DFT results

compound & space group & case & functional & remark & result \\
\hline
amorphous TiSi2O6 & - & one Ne atom, at one cell's lowest site, centred 2.91 Å from the nearest atom of the undisturbed glass, closest contact Ne to O 3.11 Å & PBE0-D3(BJ) on r2SCAN+rVV10 geometries & not checked against measurements; a learned potential made the glass; bonds of the glass change; counted from a lower form of the glass & binding energy of the dissolved species in the host (free gas as zero, negative if bound) -0.10 eV \\
tetragonal Ti$_{2}$CN & I4$_{1}$/amd & platinum at the carbon position (Pt$_{\mathrm{C}}$), alloy with an ordered atomic arrangement & RPBE on r2SCAN geometries & not checked against measurements & defect formation energy of dissolved Pt, carbon chemical potential from diamond, Pt from its bulk 4.68 eV \\
an extra Ir atom in amorphous Nb2O5 & - & charge +1, Fermi level at mid-gap, mean over cells' lowest sites & r²SCAN & not checked against measurements; a learned potential made the glass; the glass settled further in some cells & solution energy relative to bulk Ir 1.37 eV; E$_{sol}$ vs. isolated Ir atom -5.73 eV \\
amorphous GeO2 & - & one N2 molecule, at one cell's lowest site, centred 3.41 Å from the nearest atom of the undisturbed glass, closest contact N to O 3.13 Å & rev-vdW-DF2 on r2SCAN+rVV10 geometries & not checked against measurements; a learned potential made the glass & binding energy of the dissolved species in the host (free gas as zero, negative if bound) -0.27 eV \\
iridium interstitial in amorphous Zn$_{2}$SiO$_{4}$ & - & net charge +2, Fermi energy at midgap, cell average over ground-state sites & r2SCAN+rVV10 on r2SCAN geometries & not checked against measurements; a learned potential made the glass & solution energy relative to bulk Ir 2.11 eV; E$_{sol}$ vs. isolated Ir atom -5.47 eV \\
hexagonal MoP & P$\bar{6}$m2 & indium at the phosphorus position (In$_{\mathrm{P}}$), chemical-potential range limited by precipitation of the pure elements or by vacancies forming spontaneously, without other compounds as competing phases & PBEsol on r2SCAN geometries & not checked against measurements & solution energy of In under Mo-rich conditions, relative to bulk In 2.09 eV; solution energy of In under P-rich conditions, relative to bulk In 3.61 eV \\
orthorhombic TiSi$_{2}$ & Fddd & chromium in an interstitial position (Cr$_{\mathrm{i}}$) & optB86b-vdW on r2SCAN geometries & not checked against measurements & solution energy of Cr relative to bulk Cr 2.66 eV \\
an extra B atom in amorphous ZrB2 & - & relaxed from the largest voids, mean over sites & PBEsol on r2SCAN geometries & not checked against measurements; a learned potential made the glass & solution energy relative to bulk B -0.54 eV \\
cubic W & Pm$\bar{3}$n & Br trapped at a vacancy, lowest-energy W site, Br with 10 W neighbours, energy includes creating the vacancy, Br sourced from HBr with H$_{2}$ released & r²SCAN & not checked against measurements & dissolution energy neglecting zero-point vibrations 5.68 eV; ZPE-corrected solution energy 5.69 eV \\
orthorhombic Ni$_{2}$Si & Pnma & osmium at the nickel position (Os$_{\mathrm{Ni}}$), most favorable crystallographically distinct site, rich conditions limited only by the pure elements or spontaneous vacancies, no other intermetallics or compounds included & RPBE on r2SCAN geometries & not checked against measurements & solution energy of Os under Ni-rich conditions, relative to bulk Os 0.67 eV; solution energy of Os under Si-rich conditions, relative to bulk Os -0.10 eV \\
orthorhombic MoN & Pnma & platinum at the nitrogen position (Pt$_{\mathrm{N}}$), chemical-potential range limited by precipitation of the pure elements or by vacancies forming spontaneously, without other compounds as competing phases & optB86b-vdW on r2SCAN geometries & not checked against measurements; the perfect host can distort, which makes this less sure & solution energy of Pt under Mo-rich conditions, relative to bulk Pt 4.74 eV; solution energy of Pt under N-rich conditions, relative to bulk Pt 5.82 eV \\
RhAl & Pm-3m & In on Rh's site & optB86b-vdW on r2SCAN geometries & not checked against measurements; may not be converged with the cell's size & In impurity formation energy, referenced to bulk In and bulk Rh 4.38 eV \\
Mo2C & Pbcn & Rh on C's site & optB86b-vdW on r2SCAN geometries & not checked against measurements & defect formation energy of dissolved Rh, carbon chemical potential from diamond, Rh from its bulk 4.84 eV \\
orthorhombic RhSi & Pnma & cobalt at the rhodium position (Co$_{\mathrm{Rh}}$), chemical-potential range limited by precipitation of the pure elements or by vacancies forming spontaneously, without other compounds as competing phases & optB86b-vdW on r2SCAN geometries & not checked against measurements & solution energy of Co under Rh-rich conditions, relative to bulk Co 0.76 eV; solution energy of Co under Si-rich conditions, relative to bulk Co -0.81 eV \\
tetragonal Ru$_{2}$Al$_{3}$ & I4/mmm & He trapped at a vacancy of Ru, He coordinated by 9 Al and 5 Ru, vacancy formation energy included, He referenced to He gas and removed Ru to elemental Ru & r2SCAN+rVV10 on rescaled r2SCAN geometries & not checked against measurements & dissolution energy neglecting zero-point vibrations 4.25 eV; E$_{sol}$ incl. r2SCAN ZPE 4.33 eV \\
TiB2 & P6/mmm & interstitial Sn & PBEsol on r2SCAN geometries & not checked against measurements; may not be converged with the cell's size; it pushes an atom of B off its site & solution energy of Sn relative to bulk Sn 13.67 eV \\